Computed values

orthorhombic SrCa2O3 (strontium calcium oxide) (space group Immm), (130) surface by r2SCAN -> E_surf 0.70 J/m^2
orthorhombic YNiSi (yttrium nickel silicide) (space group Pnma), (101) surface, non-spin-polarized by r2SCAN -> E_surf 1.14 J/m^2
RbLaNb2O7 (space group P4/mmm), (001) surface by r2SCAN -> E_surf 0.26 J/m^2
cubic Ni3FeS4 (nickel iron sulfide) (space group P-43m), (211) surface by r2SCAN -> E_surf 0.72 J/m^2
tetragonal BiCuOTe (space group P4/nmm), (101) surface by r2SCAN+rVV10 -> E_surf 0.56 J/m^2
AgHf2(PO4)3 (space group R-3c), (01-12) surface by r2SCAN -> E_surf 0.84 J/m^2
rhombohedral YBiTe3 (yttrium bismuth telluride) (space group R3m), (01-18) surface by r2SCAN+D4 -> E_surf 0.44 J/m^2
Zn2SiO4-II, (111) surface by r2SCAN -> E_surf 1.35 J/m^2
tetragonal Cu3GeTe4 (space group I-42m), (101) surface by r2SCAN+rVV10 -> E_surf 0.57 J/m^2
Ca6N3ClF2 (space group P-3m1), (01-14) surface by r2SCAN -> E_surf 0.65 J/m^2
Co6AlSi (space group P4/mmm), (112) surface by r2SCAN -> E_surf 2.14 J/m^2
rhombohedral Y3ScO6 (yttrium scandium oxide) (space group R-3), (0001) surface by r2SCAN -> E_surf 1.42 J/m^2
cubic BaTaO3 (barium tantalum oxide) (space group Pm-3m), (221) surface by r2SCAN -> E_surf 1.32 J/m^2